Simulation summary

* ordered Si0.5Ge2.5N4 in Pm, V(Ge)^{0} center (site 1 of 5), 28-atom simulation cell, with respect to the elemental phases: DFT (PBEsol) defect formation energy 9.33 eV